Formula, System, Theory, Remark, Result
the reaction Ir(EtCp)(chd)* → Ir(chd)* + (EtCp)* on Ir(111) precovered with 7.4 O per nm², "1.61 nm² cell, chd: 1,3-cyclohexadiene", rev-vdW-DF2, "this method missed its lab check on clean surfaces' barriers; any barrier to entering the layer is left out; only an estimate, as no saddle converged", TS energy vs. gas-phase reactant -0.52 eV
"loss of one H atom from adsorbed H2O to the Mo(110) surface, leaving OH* and H*, at a CO precoverage of 12.5 per nm²", surface cell area 1.12 nm², r2SCAN+rVV10//rev-vdW-DF2, the same calculation in rev-vdW-DF2 missed its lab check on clean surfaces' barriers; any barrier to entering the layer is left out, TS energy vs. gas-phase reactant -0.24 eV
reaction Al(N(CH3)2)3* → Al(N(CH3)2)2* + N(CH3)2* on Al-terminated θ-CuAl2(001) precovered with 15.9 Al per nm², surface cell area 1.83 nm², RPBE//rev-vdW-DF2, the surface itself rearranges, "TS energy vs. gas-phase reactant -0.60 eV; ΔΔE_TS (covered − clean, each vs. gas phase) -0.13 eV"
Si3H8* dissociation to SiH3SiHSiH3* and H* on the Co/Si-terminated CoSi(100) surface at a preadsorbed CO coverage of 3.4 nm⁻², surface cell area 1.17 nm², r2SCAN+rVV10//rev-vdW-DF2, "the same calculation in rev-vdW-DF2 missed its lab check on clean surfaces' barriers; the barrier may be too low, as DFT didn't follow the whole path; the slab's lower magnetic state isn't used", TS energy vs. gas-phase reactant -2.64 eV
TaF5* → TaF4* + F* on Si-terminated TaSi2(10-12) with 15.7 Si/nm² preadsorbed, surface cell area 1.53 nm², rev-vdW-DF2, this method missed its lab check on clean surfaces' barriers; the layer has a lower arrangement that the search missed; the surface itself rearranges; the layer is metastable, "TS energy vs. gas-phase reactant -0.86 eV; ΔΔE_TS (covered − clean, each vs. gas phase) -0.55 eV"
*CH3CH(CH3)OH → *CH3CH(CH3)O + *H on Ru(0001) predosed with oxygen to 9.8 atoms nm⁻², surface cell area 1.02 nm², optB88-vdW//rev-vdW-DF2, the same calculation in rev-vdW-DF2 missed its lab check on clean surfaces' barriers; any barrier to entering the layer is left out, TS energy vs. gas-phase reactant 0.02 eV
reaction Ni(iPr-amd)2* → Ni(iPr-amd)* + iPr-amd* on Al/Ni-terminated NiAl(110) precovered with 4.9 C2H5 per nm², "1.64 nm² cell, iPr-amd: N,N'-diisopropylacetamidinate", RPBE//rev-vdW-DF2, "the barrier may be too high, as the path starts above the reactants' lowest state", TS energy vs. gas-phase reactant 4.70 eV
the reaction Si3H8* → SiH3SiHSiH3* + H* on Ni-terminated δ-Ni2Si(100) (axes b < a < c) precovered with 2.9 PF3 per nm², 1.05 nm² cell, RPBE//rev-vdW-DF2, "the layer rearranges into a higher form than its reference, and a lower one may exist", "TS energy vs. gas-phase reactant -1.10 eV; ΔΔE_TS (covered − clean, each vs. gas phase) 0.84 eV"
the reaction Co(tmeda)Cl2* → CoCl2* + tmeda* on Si-terminated CoSi2(111) precovered with 8.1 H per nm², "1.49 nm² cell, tmeda: tetramethylethylenediamine", RPBE//rev-vdW-DF2, the layer has a lower arrangement that the search missed, TS energy vs. gas-phase reactant 0.21 eV
the reaction Ru(CO)5* → Ru(CO)4* + CO* on Al-terminated RuAl(100) precovered with 16.1 H per nm², 1.61 nm² cell, RPBE//rev-vdW-DF2, any barrier to entering the layer is left out, TS energy vs. gas-phase reactant -0.35 eV
reaction IrCl(CO)3* → IrCl(CO)2* + CO* on Si-terminated IrSi(011) (axes b < a < c) precovered with 7.6 Cl per nm², surface cell area 1.57 nm², optB88-vdW//rev-vdW-DF2, "the same calculation in rev-vdW-DF2 missed its lab check on clean surfaces' barriers; the layer rearranges into a higher form than its reference, and a lower one may exist", "TS energy vs. gas-phase reactant -0.09 eV; ΔΔE_TS (covered − clean, each vs. gas phase) 2.73 eV"
"loss of one Cl atom from adsorbed RhCl(CO)2 to the Rh(111) surface, leaving Rh(CO)2* and Cl*, at a CH3 precoverage of 6.0 per nm²", surface cell area 1.01 nm², rev-vdW-DF2, "this method missed its lab check on clean surfaces' barriers; the layer rearranges into a higher form than its reference, and a lower one may exist; the search may have missed a lower arrangement of the layer; any barrier to entering the layer is left out", TS energy vs. gas-phase reactant -2.59 eV
the reaction Ni(iPr-dad)2* → Ni(CH3CH(CH3)NCHCHNC(CH3)CH3)(iPr-dad)* + H* on Ni/Si-terminated NiSi(111) precovered with 3.9 I per nm², "1.54 nm² cell, iPr-dad: 1,4-diisopropyl-1,4-diazabutadiene", RPBE//rev-vdW-DF2, any barrier to entering the layer is left out, TS energy vs. gas-phase reactant 2.35 eV
the reaction Ti(N(CH3)2)3(Cp)* → Ti(N(CH3)2)2(Cp)* + N(CH3)2* on Si-terminated C54-TiSi2(111) precovered with 3.3 N(CH3)2 per nm², 1.82 nm² cell, RPBE//rev-vdW-DF2, -, TS energy vs. gas-phase reactant 2.95 eV
Si2Cl6* → SiCl2SiCl3* + Cl* on the Si-terminated tetragonal MoSi2(112) surface with 1.8 C6H6/nm² preadsorbed, surface cell area 1.65 nm², RPBE//rev-vdW-DF2, -, TS energy vs. gas-phase reactant 1.23 eV
reaction Pt(CH3)3(Cp)* → Pt(CH2)(CH3)2(Cp)* + H* on Si-terminated PtSi(011) (axes b < a < c) precovered with 2.5 H per nm², surface cell area 1.58 nm², RPBE//rev-vdW-DF2, any barrier to entering the layer is left out, TS energy vs. gas-phase reactant 1.43 eV
NbCl5(a) → NbCl4(a) + Cl(a) on Si-terminated NbSi2(10-12) predosed to a coverage of 5.2 I atoms/nm², surface cell area 1.53 nm², rev-vdW-DF2, "this method missed its lab check on clean surfaces' barriers; any barrier to entering the layer is left out; only an estimate, as no saddle converged", TS energy vs. gas-phase reactant -0.53 eV
SiCl2I2(a) → SiCl2I(a) + I(a) on Ti5Si3(0001)-Si/Ti, -, optB88-vdW//rev-vdW-DF2, the same calculation in rev-vdW-DF2 missed its lab check; the program warned about an electronic state; it probably has a faster way to split; a reactant or product has no intact minimum, TS energy vs. gas-phase reactant -2.92 eV
reaction SiO* → O* + Si* on Si-terminated Mo3Si(110) precovered with 11.8 O per nm², surface cell area 1.35 nm², optB88-vdW//rev-vdW-DF2, "the same calculation in rev-vdW-DF2 missed its lab check on clean surfaces' barriers; the layer has a lower arrangement that the search missed; the barrier may be too high, as the path starts above the reactants' lowest state; the saddle has no imaginary mode on a rigid slab; the surface itself rearranges; the layer rearranges into a higher form than its reference, and a lower one may exist; any barrier to entering the layer is left out", TS energy vs. gas-phase reactant -0.75 eV